Sr₂Ta₂O₇ [C2/m, no. 12] / r2SCAN meta-GGA / mean Ta-site bond distance (CN = 4): 1.886 Å